{"formula": "S/Al(111) with 3.6 S atoms nm⁻² adsorbed on the originally clean surface", "case": "reaction S(g) → S(surface), 0.83 nm² supercell", "xc": "rev-vdW-DF2//r2SCAN+rVV10", "remark": "r2SCAN+rVV10 missed its lab check", "mean reaction energy between zero coverage and this coverage [eV]": -5.06}
{"formula": "wurtzite Al0.75Sc0.25N with Si on 6.25% of the cation sites and compensating vacancies on 2.08% of the cation sites", "case": "(0001) film at +1% biaxial strain, one quasi-random Al32Sc12Si3N48 cell, single domain", "xc": "r2SCAN+rVV10", "remark": "not checked against measurements", "stiffness matrix element C11 [GPa]": 312, "stiffness matrix element C12 [GPa]": 135, "stiffness matrix element C13 [GPa]": 117, "stiffness matrix element C33 [GPa]": 218, "stiffness matrix element C44 [GPa]": 107}
{"formula": "an antiparallel bilayer of ZrSe2 midway between AbC AcB and AbC BaC stacking", "case": "sites lettered from the bottom, anions in capitals, in an applied vertical field D/ε0, positive upward, atoms held fixed", "xc": "DFT-LDA", "remark": "not checked against measurements; rough where the gap nearly closes", "energy relative to AbC AcB stacking in an applied field of 2 V/nm [meV per unit cell]": 13.43}
{"formula": "formation of adsorbed H2 from IrH* and H*, leaving Ir*, on Al/Ir-terminated IrAl(110)", "xc": "optB88-vdW//rev-vdW-DF2", "remark": "this method puts whole depositions too far uphill", "reaction energy with each species adsorbed separately [eV]": 1.01}
{"formula": "cubic CoSi", "sg": "P213", "case": "Co_i defect, most stable open-site configuration found, dumbbells excluded", "xc": "RPBE + dilute-defect thermodynamics with r2SCAN vibrations", "remark": "not checked against measurements; the vibrations' electronic state is unsure", "lg c_d at thermal equilibrium, 400 °C, stoichiometric material, c_d per lattice site": -28.0, "log10 of the equilibrium defect concentration per lattice site at 400 °C with 0.2 at.% excess Co": -25.2, "log10 of the equilibrium defect concentration per lattice site at 400 °C with 0.2 at.% excess Si": -33.6}
{"formula": "gas-phase reaction Ti(NCO)(OMe)3 → Ti(OMe)3 + NCO", "xc": "PBE0-D3(BJ)", "Ti-N bond distance to the departing ligand in the reactant complex [Å]": 1.926, "total Wiberg-Mayer bond order to the leaving ligand": 0.73, "reciprocal of the compliance constant of the bond that breaks [N/m]": 287, "Bader charge of the leaving ligand in the reactant [e]": -0.69, "bond snapping energy (electronic, unrelaxed fragments) [kJ mol⁻¹]": 478}
{"formula": "wurtzite BeO with Mg on 25% of the cation sites", "case": "stress-free, one quasi-random Be36Mg12O48 cell, single domain", "xc": "r2SCAN+rVV10", "remark": "not checked against measurements", "d33 piezoelectric coefficient [pm/V]": 6.4, "d31 piezoelectric coefficient [pm/V]": -2.8, "d15 piezoelectric coefficient [pm/V]": -1.9, "effective piezoelectric coefficient d33,f of a clamped film along c [pm/V]": 4.25}
{"formula": "amorphous In-Ga-Zn oxide (In:Ga:Zn = 4:2:3)", "case": "In atom (bonded to 6 O at 2.12 to 2.39 Å), defect-free, quenched sample 4", "xc": "LAK on r2SCAN geometries", "remark": "such values missed their lab check, which had only other elements; a learned potential made the glass", "¹¹⁵In quadrupolar coupling constant C_Q [MHz]": -181}
{"formula": "Ce-substituted Pca2₁ HfO2, 6.25% of cation sites", "case": "polar-phase (111) in-plane lattice, ε_∥ = 0%, this phase in its lowest-energy epitaxial orientation, single quasirandom Hf30Ce2O64 supercell", "xc": "HSE06 on r2SCAN+rVV10 geometries", "remark": "not checked against measurements", "ΔE relative to the polar Pca2_1 film [meV per formula unit]": 0.0}
{"formula": "the transition state of the gas-phase ligand exchange TiF4 + SiCl4 → TiClF3 + SiCl3F", "case": "singlet path", "xc": "ωB97X-D3(BJ)", "interatomic distance R(Si-F) of the incipient bond [Å]": 1.77, "MBO of the forming Si–F bond": 0.69}
{"formula": "surface dissociation step O2(ad) → 2 O(ad) on iridium(111) with a pre-existing oxygen coverage of 9.7 atoms per nm²", "case": "supercell area of 1.03 nm²", "xc": "rev-vdW-DF2", "remark": "this method missed its lab check on clean surfaces' barriers; the barrier may be too high, as the path starts above the reactants' lowest state; the layer rearranges into a higher form than its reference, and a lower one may exist; the search may have missed a lower arrangement of the layer; any barrier to entering the layer is left out", "transition-state energy referenced to the vapour-phase reactant [eV]": -0.15}
{"formula": "gaseous GeFCl2", "case": "name: dichlorofluorogermyl radical", "xc": "ωB97M-V//ωB97X-D3(BJ)", "weight of Cl-centered 3p orbitals in the relaxed anion's excess-electron orbital [%]": 40, "weight of Ge-centered 4s orbitals in the relaxed anion's excess-electron orbital [%]": 29, "weight of Ge-centered 4p orbitals in the relaxed anion's excess-electron orbital [%]": 21, "weight of F-centered 2p orbitals in the relaxed anion's excess-electron orbital [%]": 8, "excess-electron orbital RMS radius (optimised anion) [Å]": 2.0}
{"formula": "gas-phase dissociative ionization e⁻ + BMeI → BMe⁺ + I + 2 e⁻", "xc": "CCSD(T)//ωB97X-D3(BJ)", "remark": "not checked against measurements", "reaction threshold energy from thermochemistry at 0 K [eV]": 11.17}
{"formula": "orthorhombic LuSi", "sg": "Cmcm", "case": "V_Si defect", "xc": "RPBE", "remark": "the same calculation in r2SCAN missed its lab check on diffusion in compounds", "activation energy for migration along [001] [eV]": 0.77, "Q∥c (formation plus migration), stoichiometric crystal at 300 °C [eV]": 2.62}
{"formula": "pseudomorphic Ir overlayer on Ag(110)", "case": "2 monolayers", "xc": "r2SCAN+rVV10", "work function (WF) [eV]": 5.58, "shortest bond from the contact layer to a substrate Ag atom [Å]": 3.11, "mean Bader charge per first-layer atom [e]": -0.12, "magnitude of the Hirshfeld spin population N↑ − N↓ per atom in the top layer [μ_B]": 0.00, "top-layer d-band centroid relative to the Fermi energy [eV]": -1.94}
{"formula": "a-InGaZnO4", "case": "24 Ga atoms, pristine structure from quench run 3", "xc": "r2SCAN meta-GGA", "remark": "not checked against measurements; a learned potential made the glass", "standard deviation of the initial-state Ga 1s core-level shift across atoms [eV]": 0.23, "most negative Ga 1s core-level binding-energy shift from the average (initial-state approximation) [eV]": -0.41, "maximum ΔE_B(Ga 1s) (initial-state, relative to the atoms' mean) [eV]": 0.47}